First-principles data

When the model's 10 Pt atoms bonded to nine Pt and one O in the electrode in a stack of amorphous Al2O3 between Pt(111) electrodes is calculated with PBEsol on r2SCAN geometries (remark: atoms' shifts narrowly missed their lab check; one small model of the interface), the average initial-state Pt 4f core-electron binding energy shift (ΔCEBE) from the mean line in the electrode interior is -0.02 eV, the minimum initial-state contribution to the Pt 4f binding-energy shift, measured from the mean line inside the electrode is -0.11 eV and the upper end of the range of initial-state Pt 4f XPS shifts relative to the mean line within the electrode is 0.18 eV.